- Al₂BaTe₄(210) surface in P4/nbm: r2SCAN+rVV10 surface energy 0.4 J/m2
- Cs₂Te₂ in Pbam: a fit to the RPA's screening (on r2SCAN's bands) inverse range of the screening 1.11 Å⁻¹
- WCu₇Sr₁₆O₂₈ in P1: r2SCAN+U density 5.51 g/cm³, energy above competing phases 52 meV/atom
- Zr₂ScSb(102) surface in P4₂/mmc: r2SCAN surface energy 1.3 J/m2
- Zn₂BaO₃ in Cmc2₁: r2SCAN+rVV10 electrons' distance to the next band at their edge 1.46 eV, holes' least distance to the next band, among the states near their edge 0.00 eV, hole mass in the lightest direction 1.72 mₑ, hole mass in the heaviest direction 5.05 mₑ, distance from the holes' edge to the other spin's 0.00 eV, holes' distance to the next band at their edge 0.01 eV
- Bi₃Au₃Ba(123̄1) surface in P6₃/m: r2SCAN (remark: perhaps lowered by a distortion) surface energy 0.4 J/m2
- beta-InSe in P6₃/mmc: LDA shear modulus 15 GPa, Young's modulus 39 GPa
- Ti₅Si₃C(213̄1) surface in P6₃/mcm: r2SCAN surface energy 2.4 J/m2
- face-centered cubic Pb: r2SCAN bulk modulus 44 GPa; vs experiment: bulk modulus 45.8 GPa
- Pd₄CaCs₇I₂₄ in Cm: HSEsol net magnetic moment 0.0 μB/atom
- Bi₃Ag(121) surface in Imm2: r2SCAN+rVV10 surface energy 0.5 J/m2
- Fe₇Zr₂ in C2/m: r2SCAN formation energy -0.1 eV/atom
- PbTiTeO6 in P-31c, neutral O vacancy, O-rich: r2SCAN formation energy 2.6 eV
- La2YTe4 in I-42d: r2SCAN+rVV10 density 6.71 g/cm³, energy above competing phases 52 meV/atom, cohesive energy 5.02 eV/atom, states at Fermi level 0.80 per eV per atom
- Mn₃MoB₄ in Pm: r2SCAN largest atomic moment 2.61 μB, magnetisation 1.20 T, size of the spin polarisation at Fermi level 30 %, lead of parallel spins over the best other order 53 meV per magnetic atom
- Ca3Ti2O7 in Cmc21, As on Ti's site: the study of a defect in HSE06 (in r2SCAN's lattice) defect's donor level by HSE06, below the conduction-band bottom 0.32 eV, defect's acceptor level by HSE06, above the valence-band top 3.76 eV, defect's deepest level by HSE06, from the nearer band edge 0.32 eV
- CuAu-ordered GaCuS₂: the study of doping limits (r2SCAN, against HSE06's band edges) p-type doping limit above the valence-band top -0.30 eV, n-type doping limit below the conduction-band bottom 0.416 eV
- Cu₃Li in I4/mmm: r2SCAN density 7.07 g/cm³, energy above competing phases 24 meV/atom, states at Fermi level 0.29 per eV per atom
- Pb3Te4 in R-3m, (11-26) surface: r2SCAN+rVV10 surface energy 0.3 J/m2
- NiPb₁₅S₄₈ in P1: r2SCAN+rVV10 density 4.79 g/cm³, energy above competing phases 95 meV/atom, cohesive energy 3.35 eV/atom
- BiAgS₂ in Pnma: r2SCAN+rVV10 shear modulus 9 GPa, Young's modulus 26 GPa
- InTcZr₂ in Fm3̄m: r2SCAN+rVV10 formation energy -0.3 eV/atom
- Ti2CN in R-3m, dilute Cr solute: r2SCAN heat of solution of Cr 0.34 eV, heat of solution of Cr at saturation 0.34 eV, change of volume by one atom of Cr -1.5 Å³
- inverse perovskite InDy₃N(100) surface: r2SCAN surface energy 1.2 J/m2